First-principles data

F-43m GaSb(110) on Pnma SrGd2O4(001) by r2SCAN+rVV10 with HSE06 band edges (remark: 4f levels left out) => band offset VBM(GaSb) − VBM(SrGd2O4) 2.95 eV, band offset CBM(GaSb) − CBM(SrGd2O4) -1.53 eV
F-43m AlSb(110) on P42/mnm SnO2(110) by r2SCAN+rVV10 with HSE06 band edges => band offset VBM(AlSb) − VBM(SnO2) 2.42 eV, band offset CBM(AlSb) − CBM(SnO2) 1.12 eV
AlGaAs2(001) [P-4m2] [zincblende (100)] on a Cu3VSe4(100) [P-43m] substrate by r2SCAN+rVV10 with HSE06 band edges => band offset VBM(AlGaAs2) − VBM(Cu3VSe4) 0.694 eV, band offset CBM(AlGaAs2) − CBM(Cu3VSe4) 0.748 eV
CaAgAs(0001) [P-62m] on a Cu3AsS4(010) [Pmn2_1] substrate by r2SCAN+rVV10 with HSE06 band edges => band offset VBM(CaAgAs) − VBM(Cu3AsS4) 0.825 eV
Pnnm CaBr2(100) on C2/m BiSe2(10-1) by r2SCAN+rVV10 with HSE06 band edges => band offset VBM(CaBr2) − VBM(BiSe2) -1.79 eV, band offset CBM(CaBr2) − CBM(BiSe2) 3.15 eV
Ta2O5(100) [C2/c] on a CuInSe2(101) [I-42d] substrate by r2SCAN+rVV10 with HSE06 band edges => band offset VBM(Ta2O5) − VBM(CuInSe2) -3.51 eV, band offset CBM(Ta2O5) − CBM(CuInSe2) 0.438 eV
NaBr(110) [Fm-3m] on an As2S3(010) [P2_1/c] substrate by r2SCAN+rVV10 with HSE06 band edges => band offset VBM(NaBr) − VBM(As2S3) -0.447 eV, band offset CBM(NaBr) − CBM(As2S3) 2.19 eV
NaCl(110) [Fm-3m] on a CuAlO2(01-12) [R-3m] substrate by r2SCAN+rVV10 with HSE06 band edges => band offset VBM(NaCl) − VBM(CuAlO2) -2.41 eV, band offset CBM(NaCl) − CBM(CuAlO2) 0.781 eV
MgF2(110) [P4_2/mnm] on a TiO2(110) [P4_2/mnm] substrate by r2SCAN+rVV10 with HSE06 band edges => band offset VBM(MgF2) − VBM(TiO2) -2.97 eV, band offset CBM(MgF2) − CBM(TiO2) 3.29 eV
P-3m1 Pr2O2S(0001) on P63/mmc WS2(0001) by r2SCAN+rVV10 with HSE06 band edges (remark: 4f levels left out) => band offset VBM(Pr2O2S) − VBM(WS2) -0.150 eV, band offset CBM(Pr2O2S) − CBM(WS2) 2.22 eV
RbO(001) [Immm] on an InP(110) [F-43m] substrate by r2SCAN+rVV10 with HSE06 band edges => band offset VBM(RbO) − VBM(InP) 0.819 eV, band offset CBM(RbO) − CBM(InP) 2.94 eV
SiC(110) [F-43m] on a TmNiSb(110) [F-43m] substrate by r2SCAN+rVV10 with HSE06 band edges (remark: 4f levels left out) => band offset VBM(SiC) − VBM(TmNiSb) -1.61 eV, band offset CBM(SiC) − CBM(TmNiSb) 0.227 eV